Calculations on Ta diffusion via vacancies in vanadium aluminium carbide (V2AlC) (P63/mmc, hexagonal) (substituting for Al, as a complex with a vacant Al site) with DFT-r2SCAN yield a magnetic moment of Ta (in the lowest state) of 0 μB, a relaxation volume (in the lowest state) of 2.4 Å³, a shortest Ta-V distance (in the lowest state) of 2.74 Å and a shortest Ta-Al distance (in the lowest state) of 2.88 Å.